DFT results

## monoclinic CuAuAs2Te2(1 1 2) surface (Cc)
r2SCAN results
surface energy σ: 0.34 J/m2

## Po2Te3 (P3121), (01-11) surface
r2SCAN+rVV10 results
surface energy σ: 0.32 J/m2